First-principles data

| Formula | Symmetry | Functional | Volume per atom [A^3/atom] |
|---|---|---|---|
| ordered Sr0.5Ca0.5SnO3 | Imm2 | DFT (PBEsol) | 12.9 |